Computed values

interstitial Cl in amorphous In-Ga-Zn oxide (In:Ga:Zn = 3:1:1) (at a site where it rests at charge -1 as a chloride ion, with Cl bonded to In at 2.56 Å, Zn at 2.85 Å, In at 2.93 Å, Fermi level at the conduction band minimum, against ½Cl2) was studied in r²SCAN (remark: a learned potential made the glass; not checked against measurements; one site in one model; includes a lasting rearrangement of the glass), where its formation energy of the defect in the -1 charge state equals -0.45 eV. Within ωB97M-V//ωB97X-D3(BJ), the gas-phase dissociation Si(OMe)2(OtBu)⁺ → Si(OMe)(OtBu)⁺ + OCH3 (remark: not checked against measurements) is found to have a reaction energy for dissociation at 0 K of 5.22 eV. An O atom (bonded to 1 N at 1.54 Å and 2 Al at 1.79 to 1.80 Å; bonded to the added N; 4.3 Å into the amorphous Al2O3 from the interface) at an O vacancy with added N (charge +1; 5.2 Å into the amorphous Al2O3 from the interface) in a stack of amorphous Al2O3 on amorphous In3GaZn2O8 was studied in PBEsol ΔSCF on HSE06 geometries (remark: atoms' shifts narrowly missed their lab check; one small model of the interface; includes a wider rearrangement of the stack; a final state kept from drawing electrons into an empty level; includes this model's interface dipole), where its core-level shift (CLS) of O 1s from its mean binding energy inside the pristine (defect-free) amorphous In3GaZn2O8 equals 2.24 eV, its initial-state part of ΔEB(O 1s) w.r.t. the mean EB of interior sites in amorphous In3GaZn2O8 with the defect absent equals 1.17 eV and its O 1s binding energy shift arising from final-state effects, relative to the average line inside the amorphous In3GaZn2O8 in the absence of the defect equals 1.07 eV. Within RPBE ΔSCF on r²SCAN+rVV10 geometries, a Si atom (bonded to 3 Cl and Si; one of 2 alike) of intact adsorbed Si2Cl6 on bare Mo(110) (coverage 0.89 per nm²) (remark: its lab check passed, but had no case like this; at best metastable, as a reacted form is lower) is found to have an EB(Si 2p3/2) (EF = 0, calibrated to one experimental line) of 102.35 eV.